DFT results

[DFT-r2SCAN] Al2Ti (Cmmm), with the a axis shorter than b (remark: not checked against measurements): product ρλ of resistivity and mean free path (constant mean free path, along a) = 14.6 ×10⁻¹⁶ Ω m², product ρλ of resistivity and mean free path (constant mean free path, along b) = 19.6 ×10⁻¹⁶ Ω m², product ρλ of resistivity and mean free path (constant mean free path, along c) = 24.7 ×10⁻¹⁶ Ω m², product ρλ of resistivity and mean free path (constant mean free path, averaged over directions) = 18.8 ×10⁻¹⁶ Ω m²
[rev-vdW-DF2] C_S in free-standing monolayer 1T-PtS₂ (remark: not checked against measurements): formation energy when neutral (from graphite and α-S) = 3.60 eV
[rev-vdW-DF2] CH₂NH on the Si-terminated C49-TiSi₂(021) surface (a < c < b) (remark: this method missed its lab check on binding energies; the surface itself rearranges): harmonic free energy of adsorption at 10 Pa (200 °C) = -0.55 eV, harmonic free energy of adsorption at 10 Pa (300 °C) = -0.27 eV, harmonic free energy of adsorption at 10 Pa (400 °C) = 0.00 eV
[r2SCAN+rVV10] octafluorocyclobutane adsorbed on 4H-SiC(0001), with one OH on each top Si atom, intact molecule, surface coverage 1.02 nm^-2 (remark: an idealized termination): net Bader charge on the adsorbate = -0.01 e, vacuum level shift on adsorption = -0.04 eV
[HSE06 (partly with r2SCAN force constants) + T-matrix and Boltzmann transport] diamond cubic Si (Fd-3m), Sn on Si's site, neutral, 1e20 defects/cm³ (remark: the same calculation in r2SCAN missed its lab check): lattice thermal conductivity at 300 K (free paths limited by boundaries to 20 nm) = 13.9 W/(m K), lattice thermal conductivity at 300 K (free paths limited by boundaries to 100 nm) = 27.2 W/(m K), lattice thermal conductivity at 300 K (free paths limited by boundaries to 1000 nm) = 41.9 W/(m K)
[rev-vdW-DF2] the reaction Ru(cyclo[CH2CHCHCHCHCH])* → Ru* + cyclo[CH2CHCHCHCHCH]* on Ru/Si-terminated CsCl-type RuSi(110) (remark: this method puts whole depositions too far uphill): reaction energy (each species adsorbed separately) = 1.10 eV
[r2SCAN with semicore states] amorphous phase of InGaZnO₄ (270 K/ps quench), O atom (bonded to 2 In, 1 Ga and 1 Zn at 1.92 to 2.37 Å), quenched structure 8, no defects (remark: such values missed their lab check; a learned potential made the glass; the sign means little, as η is near 1): quadrupole coupling C_Q of ¹⁷O = -2.38 MHz
[scalar-relativistic r2SCAN] two-atom system of uncharged Ca and Te in free space, most stable electronic state found: highest occupied orbital energy (0.25 Å apart) = -3.03 eV, highest occupied orbital energy (0.3 Å apart) = -4.28 eV, highest occupied orbital energy (0.35 Å apart) = -4.43 eV, highest occupied orbital energy (0.4 Å apart) = -4.41 eV, highest occupied orbital energy (0.45 Å apart) = -4.30 eV, highest occupied orbital energy (0.5 Å apart) = -3.55 eV
[optB88-vdW//rev-vdW-DF2] reaction RuCl4(g) → 1/2 [RuCl4]2(g) (remark: this method missed its lab check, putting depositions too far uphill): electronic reaction energy = -0.55 eV, reaction free energy with each gas at 1 bar (200 °C) = -0.12 eV, reaction free energy with each gas at 1 bar (300 °C) = -0.04 eV, reaction free energy with each gas at 1 bar (400 °C) = 0.04 eV
[PBE0-D3(BJ) on r2SCAN+rVV10 geometries] amorphous SiO2 of ordinary density, built by bond switching, one triplet O2 molecule (remark: the same calculation in r2SCAN+rVV10 missed its lab check on average over such films; the glass is a bond-switching model; the search can miss sites where the gas takes an electron or reacts; in some cells a structure isn't fully relaxed): barrier to diffusion (highest point of the easiest path through the glass, relative to the lowest site, median over 5 cells) = 0.82 eV
[r2SCAN-D4//ωB97X-D3(BJ)] gas-phase dissociative ionization e⁻ + Sr(C5Me5)2 → Sr(C5Me5) + C5Me5⁺ + 2 e⁻ (remark: not checked against measurements): thermochemical threshold energy at 0 K = 9.74 eV
[rev-vdW-DF2] reaction Ta(N(CH3)2)(NH2)* + H* → Ta(NH2)* + HN(CH3)2* on N-terminated ε-TaN(10-11) (remark: this method missed its lab check): activation barrier from the separately adsorbed reactants = 2.30 eV
[HSE06 on r2SCAN geometries] amorphous In-Ga-Zn oxide (In:Ga:Zn = 1:1:2), Ga atom (bonded to 6 O; 3.73 Å from the defect) at an O vacancy holding one H (charge +1; as H on metal; the missing O was bonded to 1 In, 1 Ga and 2 Zn; nearest metals Zn at 1.9 Å, Zn at 1.9 Å, In at 2.3 Å, Ga at 2.9 Å and Ga at 3.6 Å) (remark: such values missed their lab check; a learned potential made the glass): quadrupole coupling C_Q of ⁷¹Ga = 14.4 MHz
[RPBE on r2SCAN geometries] Mo (Im-3m), Ta on Mo's site at the top of the slip by 1/2[11-1] on (112) (remark: not checked against measurements): segregation energy (on the site nearest the fault plane, negative if bound) = 0.095 eV, segregation energy (on the lowest site near the fault, negative if bound) = 0.054 eV
[DFT-r2SCAN] O-site F dopant in amorphous InGaZnO (In/Ga/Zn = 3/1/2), charge +1, as a fluoride ion, with F bonded to In at 2.16 Å, In at 2.32 Å, In at 2.36 Å, In at 2.47 Å (remark: a learned potential made the glass): highest harmonic wavenumber of the defect's atoms, with the host held = 386 cm-1, Bader charge of that F = -0.81 e
[CCSD(T) with measured sublimation enthalpies and rev-vdW-DF2's formation energy of the solid] reaction 2 Ru(dmbd)(CO)3(g) + 3 SiH2I2(g) → Ru2Si3(s) + 6 C2H2(g) + 6 CO(g) + 7 H2(g) + 3 I2(g), dmbd: 2,3-dimethylbutadiene: reaction enthalpy at 298 K = 17.70 eV
[ωB97X-D3(BJ)] gas-phase formation of SiHI₂N(CH₃)₂ and SiH₄ from SiH₂I₂ and SiH₃N(CH₃)₂ via ligand exchange: Si-N distance (new bond in the first product) = 1.70 Å, Si-N Mayer bond order (new bond in the first product) = 1.25, Hirshfeld charge on the Si in the first product = 0.29 e, Si-H distance (new bond in the second product) = 1.48 Å, Si-H Mayer bond order (new bond in the second product) = 0.96, Hirshfeld charge on the Si in the second product = 0.29 e
[CCSD(T)//PBE0-D3(BJ)] gas-phase reaction SbH3 + HF → SbH2F + H2 (remark: not checked against measurements; the barrier from the reactants' complex may be much higher): activation enthalpy at 298 K (one step, from separated reactants) = 159.9 kJ/mol
[r2SCAN+rVV10] free-standing (011) slab of polar orthorhombic (Pca21) Hf₀.₅Zr₀.₅O₂ with 8 cation layers, c-axis polarization, Hf and Zr occupying alternate planes, 1×2 lateral cell, adsorbed OH⁻ on the positive face and H⁺ on the negative face, each at a coverage of 1 per 75 Å² (remark: not checked against measurements; includes the effect of the field from its faces' net charge; rough, as the bare film leaves this phase): energy change from the bare film (per pair of charges put on the faces, taking up H2O, negative if favorable) = 0.141 eV
[r2SCAN with a full core hole] amorphous In-Ga oxide (In:Ga = 1:1), O atom (neighbours Ga at 1.83 Å (which has 5 O), In at 2.09 Å (6 O), In at 2.24 Å (6 O)), defect-free, quenched sample 4, 1 eV broadening, energy scale calibrated to ZnO's measured peak (remark: such values missed their lab check; a learned potential made the glass): onset of the O K-edge absorption (where the cross-section reaches 0.25 Mb) = 531.77 eV, centroid of the O K-edge absorption (over 528 to 548 eV) = 538.46 eV, peak energy of the O K-edge absorption (1st of 3 peaks) = 534.2 eV, peak energy of the O K-edge absorption (2nd of 3 peaks) = 537.1 eV, peak energy of the O K-edge absorption (3rd of 3 peaks) = 545.8 eV
[RPBE ΔSCF on r2SCAN+rVV10 geometries] gaseous bis(acetylacetonato)nickel (Ni(acac)2), C atom (bonded to H and 2 C; one of 2 alike), in the isolated-molecule limit (remark: its lab check passed, but lacked some of these elements): core-level C 1s binding energy (from the vacuum level, calibrated to one measured line) = 289.29 eV, core-level C 1s binding-energy shift (relative to C bonded to 4 H in gaseous CH4) = -1.55 eV
[ωB97M-V/SMD//B3LYP-D4] SiO₂ model cluster Si(OSiH₃)F₂-OSiH₃ at the second intermediate of its silicon–oxygen bond cleavage by HCl in aqueous medium, 3 further explicit waters, etchant at 1 mol/L, its parts already together, associative path; at this point: adduct: Si-O Wiberg bond order (bond to the leaving group) = 0.41, intrinsic atomic orbital charge on the central Si = 1.80 e, intrinsic atomic orbital charge on the leaving O = -0.84 e, Si-Cl Wiberg bond order (new bond) = 0.64
[r2SCAN-D4//ωB97X-D3(BJ)] gas-phase reaction CH3CH2SH + SiF(OSiH3)3 → HF + Si(OSiH3)3(SCH2CH3), second reactant: a molecular model of a fluoride; surface modeled: silica (remark: not checked against measurements): reaction enthalpy at 298 K = 93.4 kJ/mol
[DD-PBE0 on HSE06 geometries] monoclinic HfO2 (P21/c), interstitial Fe, charge -1, spin 1/2, about C1 symmetry, nucleus: Hf with 7 O at 2.10 to 2.26 Å and 1 Fe at 2.70 Å, 2.7 Å from the atom with the most spin (remark: hardly checked against measurements for such a metal; the orbital term is left out, and may be large; the isotropic part lacks core polarization): isotropic ¹⁷⁷Hf hyperfine coupling a = -5.47 MHz, axial ¹⁷⁷Hf hyperfine coupling b (A∥ = a + 2b) = -3.62 MHz
[B3LYP-D4/C-PCM with no outer waters] H₃P₂O₇⁻(aq), singlet, protonated at phosphoryl O ×3; ligand, in any protonation state: pyrophosphate: O-H bond length of the most positive H = 0.974 Å, zero-point energy = 161.7 kJ/mol
[B3LYP-D4/C-PCM] reaction of the F⁻ anion with Si(OH)₃–OSiF₃ (model compound for SiO₂) that cleaves the Si–O linkage in water, 1 M etchant, 3 more waters treated explicitly, associative channel (remark: this method missed its lab check): Gibbs energy rise at 25 °C (between the two points that set ωB97M-V's barrier) = 33.4 kJ/mol
[B3LYP-D4/C-PCM with no outer waters] [WO₃(O₂)]²⁻ dissolved in water, roughly trigonal bipyramidal, singlet, ligand bound by 2 O; ligand, in any protonation state: peroxide: highest harmonic wavenumber = 915 cm-1
[optB88-vdW//rev-vdW-DF2] CH₃CO(a) → CH₃(a) + CO(a) on the iridium (111) surface (remark: the same calculation in rev-vdW-DF2 missed its lab check): activation barrier from the adsorbed reactant = 1.38 eV
[binary-encounter-Bethe (BEB) theory on Hartree-Fock orbitals with an ωB97M-V threshold] gaseous Sn(OH)(dmamp), name: (1-dimethylamino-2-methyl-2-propoxo)(hydroxo)tin (remark: not checked against measurements): electron-impact ionization rate coefficient (Maxwellian electrons, kT = 2 eV) = 6.5e-16 m³/s, electron-impact ionization rate coefficient (Maxwellian electrons, kT = 3 eV) = 4.7e-15 m³/s, electron-impact ionization rate coefficient (Maxwellian electrons, kT = 5 eV) = 3e-14 m³/s, electron-impact ionization rate coefficient (Maxwellian electrons, kT = 10 eV) = 1.6e-13 m³/s
[optB88-vdW//rev-vdW-DF2] elementary step CH₃O* + * → CH₃* + O* on TaSi₂(101̄2) with Si termination (remark: the same calculation in rev-vdW-DF2 missed its lab check; a structure isn't fully relaxed; the surface itself rearranges): activation barrier from the adsorbed reactant = 1.17 eV
[r2SCAN-D4//ωB97X-D3(BJ)] gaseous PtO(OH)2, name: dihydroxooxoplatinum: electronic energy of the triplet relative to the singlet = 0.31 eV
[r2SCAN ΔSCF on HSE06 geometries] Al₀.₂₅Ga₀.₇₅N/GaN(0001) with the Al₀.₂₅Ga₀.₇₅N coherently strained to the substrate, N atom (bonded to 4 Ga at 1.95 Å; 1.0 Å into the Al0.25Ga0.75N from the interface at the Ga face (0001) of GaN) in a stack (remark: atoms' shifts narrowly missed their lab check; one small model of the interface; the alloy is an ordered stand-in; includes this model's interface dipole): core-level N 1s binding-energy shift (relative to the mean line inside the GaN) = 0.02 eV